Calculated properties

N at the Σ13 (510)[001] symmetric tilt grain boundary in fcc Cu, one solute atom per 0.98 nm²
functional: r2SCAN
remark: not checked against measurements
free-surface segregation energy, ΔE$_{seg}$^FS, relative to interstitial solute in bulk Cu, for the lowest-energy site on either fracture surface (negative = segregation favored): -1.61 eV

aqueous conversion of [Ti(SO4)(H2O)5]²⁺ (pentagonal bipyramidal, singlet, ligand bound by 2 sulfuryl O) to [Ti(HSO4)(OH)(H2O)4]²⁺ (octahedral, singlet, ligand bound by 1 sulfuryl O, protonated at sulfuryl O), balanced by liquid water; ligand, in any protonation state: sulfate
functional: LC-ωPBE-D3(BJ)/SMD//B3LYP-D4 with no outer waters
remark: not checked against measurements
standard Gibbs energy change at 25 °C: -9.5 kJ/mol

clean (110) facet of Mo, reaction MoCl5 → MoCl4* + Cl* at a full inhibitor layer of trimethylamine (bound by NMe3 → C3H8N* + ½ H2; 3.3 per nm²), 1.54 nm² of surface per supercell
functional: r2SCAN+rVV10
remark: the inhibitors move aside, over an unknown barrier
atoms-in-molecules (AIM) charge of the reacting Cl atom at the transition state: -0.65 e

the reaction chain-C6* → CCCCC* + C* on Al/Sc-terminated Al3Sc(111), chain-C6: a chain of bare carbon atoms
functional: harmonic transition-state theory on r2SCAN+rVV10//rev-vdW-DF2
remark: the same calculation in rev-vdW-DF2 missed its lab check on barriers; an adsorbed atom has sunk below the surface; the surface itself rearranges
lg(k$_{rev}$/s⁻¹) at 300 °C, site-normalised, unit coverages: -3.7

Zr adatom on L12 Zr$_{3}$Al(100) (Al/Zr-terminated), as-cleaved surface cell kept, top atoms shifted to the lowest minimum found
functional: RPBE + transition-state theory with r2SCAN vibrations
remark: the same calculation in r2SCAN missed its lab check on pure metals' adatoms; its lowest form is Zr on Al's site plus Al adatom
log10 D of the defect itself, not weighted by its concentration, in cm²/s at 300 °C: -12.0
decimal logarithm of the thickness-weighted surface mass diffusivity δD in cm³/s at 100 °C in the stoichiometric crystal: -40.2
decimal logarithm of the thickness-weighted surface mass diffusivity δD in cm³/s at 300 °C in the stoichiometric crystal: -29.3
decimal logarithm of the thickness-weighted surface mass diffusivity δD in cm³/s at 400 °C in the stoichiometric crystal: -26.3

non-crystalline Ga-Zn oxide of metal composition Ga:Zn = 1:2, Zn atom (bonded to 4 O; 3.59 Å from the defect) at an O vacancy holding one H (charge -1; as H on metal; the missing O was bonded to 2 Ga and 1 Zn; nearest metals Zn at 1.6 Å, Ga at 1.8 Å, Zn at 3.0 Å, Ga at 3.2 Å and Zn at 3.3 Å)
functional: r2SCAN
remark: not checked against measurements; a learned potential made the glass; metals trap two of the electrons, and in HSE06 such forms are almost never as stable as charge +1; without the cell's charged background, about 0.2 eV higher per unit of positive charge; with the core hole its sign may differ
Zn 1s BE shift (initial state only) vs. mean Zn BE of the defect-free film: -0.04 eV
change in the atom's initial-state Zn 1s binding energy on introducing the defect: -0.19 eV

amorphous In-Zn oxide (In:Zn = 2:1), H atom (of a hydroxyl; nearest O at 0.968 and 2.18 Å; its O has Zn at 1.98 Å (which has 4 O), Zn at 2.15 Å (5 O), In at 2.30 Å (5 O)) at interstitial H (charge -1; as a hydroxyl; nearest metals Zn at 2.3 Å, Zn at 2.5 Å, In at 2.7 Å, In at 2.9 Å and In at 2.9 Å)
functional: r2SCAN
remark: such values missed their lab check, which had only other elements; a learned potential made the glass; it may ionize in a larger cell; metals trap two of the electrons, and in HSE06 such forms are almost never as stable as charge +1; includes a lasting rearrangement of the glass
²H quadrupolar coupling constant (C_Q): 0.292 MHz
asymmetry parameter η of the electric field gradient tensor: 0.01

η-Ni$_{3}$Ti [P6$_{3}$/mmc, no. 194], geometry optimized at the r²SCAN level
functional: PBEsol + Boltzmann transport with a constant mean free path
remark: the same calculation in r2SCAN missed its lab check
effective carrier density derived from the magnitude of the averaged Hall coefficient at 295 K: 1.49 ×10²² cm⁻³
Hall mobility μ$_{H}$ at 295 K per nanometer of mean free path: 0.906 cm2/V·s

reaction Al(dmap)(CH3)2* → Al(dmap)(CH3)* + CH3* on Al-terminated θ-CuAl2(001), dmap: 1-dimethylamino-2-propoxide
functional: RPBE//rev-vdW-DF2
remark: this method puts whole depositions too far uphill
ΔE$_{r}$ (each adsorbed species calculated separately): -0.42 eV

non-crystalline In–Ga–Zn oxide with [In]:[Ga]:[Zn] = 2:2:1, In atom (bonded to 6 O; 2.73 Å from the defect) at interstitial H (charge +1; as a hydroxyl; nearest metals In at 2.3 Å, Ga at 2.6 Å, In at 2.6 Å, In at 2.7 Å and Ga at 2.9 Å)
functional: HSE06 on r2SCAN geometries
remark: such values missed their lab check, which had only other elements; a learned potential made the glass; the sign means little, as η is near 1
C_Q(¹¹⁵In): 212 MHz

w-AlN, Ge$_\text{N}$, charge +2, spin 3/2, about C3v symmetry, nucleus: Al with 4 N at 1.86 to 1.90 Å, 4.9 Å from the atom with the most spin, mean of 6 alike
functional: HSE06
remark: the isotropic part lacks core polarization
smallest-magnitude principal value of the ²⁷Al hyperfine tensor: 1.92 MHz
intermediate-magnitude principal value of the ²⁷Al hyperfine tensor: 1.98 MHz
largest-magnitude principal value of the ²⁷Al hyperfine tensor: 3.72 MHz

vapor-phase conversion of SnCl$_{4}$ and SiH$_{2}$Cl$_{2}$ into SnHCl$_{3}$ and SiHCl$_{3}$ by exchange of ligands
functional: r2SCAN-D4//ωB97X-D3(BJ)
remark: not checked against measurements
H(TS) − H(separated reactants) at 298 K on the singlet (S = 0) surface: 113.9 kJ/mol

low-density a-InGaZnO$_{4}$ (ρ = 5.24 g/cm³), O atom (bonded to 2 In, 1 Ga and 1 Zn; 3.63 Å from the defect) at interstitial H (charge -1; as H on metal; nearest metals In at 1.8 Å, In at 2.8 Å, Ga at 3.0 Å, Zn at 3.2 Å and In at 3.3 Å)
functional: HSE06 on r2SCAN geometries
remark: such values missed their lab check; a learned potential made the glass; usually not the lowest form at this charge; includes a lasting rearrangement of the glass
C_Q(¹⁷O): -1.83 MHz

tantalum phosphide TaP [I4$_{1}$md, no. 109], unsupported 1.71-nm-thick nanosheet with (001) faces, made, non-symmetric slab, 12 layers of atoms with tantalum topmost, at 300 K, current parallel to the less resistive <100> axis in the film plane
functional: r2SCAN
remark: not checked against measurements; magnetic here, unlike the bulk, perhaps spuriously; functionals differ widely on its moments
ballistic conductance divided by width (G$_{b}$/W): 7.19 G₀/nm
ballistic electrical conductance divided by cross-section area: 0.326 ×10¹⁵ S/m²
conductance per unit cross section relative to bulk in the ballistic limit: 6.38
electrical conductivity normalized to the bulk value for the same constant relaxation time: 4.63
majority-spin ballistic conductance fraction G$_{maj}$/(G$_{maj}$ + G$_{min}$): 45 %

single C-for-Pt substitution 1.0 Å under the terminating Si plane of PtSi(011), indexed with b < a < c, C off-site after relaxation
functional: rev-vdW-DF2
z(C) − z(top atoms of clean surface): -1.26 Å
C displacement from the ideal lattice site: 0.94 Å
shortest C–Si distance: 1.86 Å
shortest C–Pt distance: 2.27 Å
C Bader charge: -2.38 e
largest shift in a host atom's position: 1.07 Å

(Y, V) co-doped monoclinic ZrO$_{2}$ (P21/c) with 9.38% Y and 9.38% V on the cation sites, σ = 0, single SQS configuration, Zr$_{26}$Y$_{3}$V$_{3}$O$_{64}$
functional: r2SCAN+rVV10
unit-cell angle β: 98.2 degrees
average volume per cation: 35.31 Å³

H at the coincidence interface of Al(111) with Al2-terminated α-Al2O3(0001), solute coverage 1 atom per 0.83 nm², 3:1 coincidence cell, 30° rotation, Al$_{2}$O$_{3}$ strained 2.8% and 2.8%
functional: r2SCAN
remark: this method missed its lab check; an idealized interface, with no sites tried inside the Al2O3; the interface's composition is only metastable; the fracture surfaces are metastable; may not be fully relaxed; the host has moments that may be an artifact; the conductor would break within itself first
change in Griffith work of interfacial separation per solute atom (Rice-Wang, negative if embrittling), solute on the Al$_{2}$O$_{3}$ fracture surface: -1.15 eV
change in work of separation per unit area, solute on the Al$_{2}$O$_{3}$ fracture surface: -0.22 J m-2

hydroxylated monoclinic ZrO$_{2}$(-111) slab carrying 4.5 bridging OH groups per square nanometer, band of the O-H stretch of OH bonded to two Zr (5 modes per cell) at the reacting site before the step O-H* + HfCl4 → O-HfCl3* + HCl, computational cell 1.3 nm² in area
functional: rev-vdW-DF2
average length of the stretching bonds: 0.975 Å

aqueous etch step in which acetic acid breaks the Si-O bond of the SiO$_{2}$ model cluster Si(OSiH$_{3}$)(OH)$_{2}$-OSiH$_{3}$, associative attack at 1 molar etchant, with 3 more water molecules included explicitly
functional: ωB97M-V/C-PCM//B3LYP-D4
remark: this method missed its lab check
Gibbs free energy barrier at 25 °C (largest rise from the reactants or any preceding minimum): 86.9 kJ/mol
common logarithm of the transition-state theory (TST) rate per bond per second in 1 molar etchant at 25 °C: -2.4

Ru [P63/mmc], cleavage through a sheet of Ti on Ru sites in the (0001) plane, 3.95 Ti per nm² or 1 per 4 primitive cells of the plane, neutral cell, cut between atomic planes 2.13 Å apart, with Ti in the crystal before cleaving
functional: r2SCAN
Bader charge on Ti: 1.44 e
minimum Ti-Ru distance: 2.681 Å
elongation along the sheet normal: 0.01 Å

gallium nitride GaN [P6$_{3}$mc, no. 186], Se_N at the (0001) extrinsic stacking fault, in the q = +1 charge state
functional: r2SCAN
Q$_{Bader}$(Se), site nearest the fault plane: -0.91 e
d$_{NN}$(Se), site closest to fault plane: 2.313 Å
Bader charge on Se in the bulk-like region far from the fault: -0.93 e
nearest-neighbor distance of Se far from the fault: 2.317 Å

sinoite (N$_{2}$OSi$_{2}$), Sn$_\text{Si}$, charge -1, spin 1/2, about C1 symmetry, nucleus: N with 2 Si at 1.68 to 1.69 Å and 1 Sn at 2.11 Å, 2.11 Å from the atom with the most spin
functional: HSE06
remark: this charge is never the stable one
isotropic ¹⁴N hfcc: 7.03 MHz
axial part b of the ¹⁴N hyperfine interaction (A∥ = a$_{iso}$ + 2b): 0.67 MHz
¹⁴N quadrupole coupling constant e²qQ/h: -2.20 MHz
η$_{Q}$: 0.14
integrated spin magnetization in the atom's Voronoi volume: 0.013 electrons
l = 0 projected spin population in the atom's PAW sphere: 0.002 electrons

gas-phase dissociative ionization e⁻ + TiCpH2 → TiCpH + H⁺ + 2 e⁻
functional: B2GP-PLYP-D3(BJ)//ωB97X-D3(BJ)
remark: not checked against measurements
thermodynamic energy threshold E$_{thr}$ at 0 K: 15.95 eV

amorphous sp²-bonded BN, reaction B-N + H2 → B-H + H-N of one molecule with one B-N bond, at one 1.48 Å bond picked for a low transition state, with the attacked B bonded to 3 N, and the leaving N to 3 B at angles of 102° and 143° to the bond
functional: r2SCAN+rVV10
remark: barely checked against measurements; the glass is a bond-switching model; probably about 0.2 eV too low, to judge by coupled cluster on molecules; the highest of 3 saddles; the H passes by way of another atom
saddle-point energy (isolated molecule + pristine glass taken as zero): 0.19 eV
E$_{a}$ (from the molecule's lowest state next to the bond): 0.37 eV

TiO$_{2}$/GeO$_{2}$ superlattice (rutile phase, (100) stacking), alternating 7 and 1 cation planes, relaxed to zero stress, space group P2/m, ideal rutile axes, single-domain response at constant strain and 0 K
functional: PBEsol
remark: the same calculation in r2SCAN+rVV10 missed its lab check; undoped rutile TiO2 comes out much too soft
smallest principal component of the static permittivity tensor: 91.3
intermediate principal static relative permittivity: 153
largest principal static dielectric constant: 700

ZnS [F-43m], 30° Shockley partial, Burgers vector 1/6⟨112⟩, line along ⟨110⟩, glide plane (111), core structure: glide set, unreconstructed, dipole array with cores 18 Å apart
functional: r2SCAN
remark: not checked against measurements
shortest Zn-S bond length at the Zn core: 2.24 Å
max. Zn-S bond length, Zn core: 2.41 Å

beta-Ga$_{2}$O$_{3}$, Co$_\text{Ga}$, octahedral Ga position, charge q = 0, defect density 1e20 cm⁻³, cell setting with b < c < a
functional: HSE06 (partly with r2SCAN force constants) + T-matrix and Boltzmann transport
remark: the same calculation in r2SCAN missed its lab check
κ$_{ph}$ (∥ a, 300 K): 11.9 W/mK
lattice thermal conductivity along the b axis at 300 K: 19.1 W/mK
κ$_{lat}$ normal to the ab plane at 300 K: 16.0 W/mK

Ce-doped orthorhombic Pbcn HfO$_{2}$ with 6.25% of cation sites doped, 0% biaxial strain relative to the polar phase's (001) plane, lowest-energy orientation for this phase, one Hf$_{30}$Ce$_{2}$O$_{64}$ SQS cell
functional: r2SCAN+rVV10
remark: not checked against measurements
minimum pseudocubic lattice parameter: 5.046 Å
middle pseudocubic lattice parameter: 5.252 Å
length of the longest pseudocubic cell edge: 5.612 Å

non-crystalline Ga-Zn oxide of metal composition Ga:Zn = 2:1, Ga atom (neighbours O at 1.83, 1.84, 1.84 and 1.90 Å; nearest metal Zn at 3.00 Å; 4.76 Å from the defect) at an O vacancy (charge +1; the missing O was bonded to 2 Ga and 1 Zn; nearest metals Ga at 1.8 Å, Zn at 2.4 Å, Ga at 3.0 Å, Ga at 3.1 Å and Ga at 3.2 Å)
functional: LAK on r2SCAN geometries
remark: a learned potential made the glass; this form is never the stable one in HSE06
site-projected s spin magnetisation (PAW sphere): 0.003 electrons
l = 1 projected spin population in the atom's PAW augmentation sphere: 0.003 electrons
d contribution to the atomic spin moment inside the PAW sphere: 0.001 electrons

model structure 4 for the SiO$_{2}$-on-Si(001) system, O atom (bonded to 3 Si at 1.71 to 1.81 Å; 1.7 Å from the defect's centre; 2.8 Å into the amorphous SiO2 from the interface) at a Si dangling bond (backed by three O) (charge +1; 3.4 Å into the amorphous SiO2 from the interface) in a stack
functional: r2SCAN ΔSCF on HSE06 geometries
remark: atoms' shifts narrowly missed their lab check; one small model of the interface
E$_{B}$(O 1s, with defect) − E$_{B}$(O 1s, same atom without defect): 3.02 eV

O interstitial in a TaC(001)/monoclinic HfO$_{2}$(001)/TaC(001) stack, interface 1, 2.6 Å from the electrode's surface plane, 7.5×10¹³ /cm²
functional: r2SCAN
remark: one site in one model; the defect moves or rebonds away from this site; includes a wider rearrangement of the stack; not checked against measurements
formation energy with E$_{F}$ at the electrode Fermi level, relative to O$_{2}$ molecules: -3.99 eV

an adatom of Ti on free-standing monolayer MoS2 (2H) under 4% biaxial tension
functional: r2SCAN+rVV10
remark: such values missed their lab check
(+/2+) thermodynamic transition level above the valence band edge: -0.29 eV
(+/2+) thermodynamic transition level below the conduction band edge: 1.17 eV
charge-state transition energy E(+2/+1) on the absolute vacuum scale: -6.19 eV
(0/+) thermodynamic transition level above the valence band edge: 0.19 eV
(0/+) thermodynamic transition level below the conduction band edge: 0.69 eV
charge-state transition energy E(+1/0) on the absolute vacuum scale: -5.71 eV